formula	space group	case	method	remark	step binding energy (most stable step site vs. most stable terrace site, positive if the step is favored) [eV]	shift in step-edge energy per unit length for terrace-to-step transfer of germanium [meV/Å]	log10 of the step-to-terrace site occupancy ratio (most stable site of each, dilute Boltzmann estimate at 25 °C)	log10 of the step-to-terrace site occupancy ratio (most stable site of each, dilute Boltzmann estimate at 200 °C)	log10 of the step-to-terrace site occupancy ratio (most stable site of each, dilute Boltzmann estimate at 400 °C)
molybdenum (Mo)	Im$\bar{3}$m	germanium as a solute on the (110) face, surface: vicinal (5 4 $\bar{1}$) (no reconstruction), step-edge direction: [1$\bar{1}$1], terrace width: 11.5 Å, coverage: 1 Ge per 8.1 Å of step	DFT (PBEsol)	the same calculation in r2SCAN+rVV10 missed its lab check	0.31	-38	5.2	3.3	2.3